r2SCAN+rVV10 predicts that a shorted metal-ferroelectric-metal structure of Pca2_1 HfO2(001) with Ti-terminated TiN(111) as top and bottom electrodes (8 cation planes thick, rock-salt TiN strained to fit the film, abrupt single-domain model, polarization counted from cubic fluorite, with 1/2 F added for each outermost cation at its top interface, polarized away from the top interface, at the interface that the polarization points away from) (remark: not checked against measurements) has an areal density of contacts from the film's Hf to the electrode's Ti of 24.2 per nm², a shortest length of contacts from the film's Hf to the electrode's Ti of 3.07 Å and a mean length of contacts from the film's Hf to the electrode's Ti of 3.44 Å.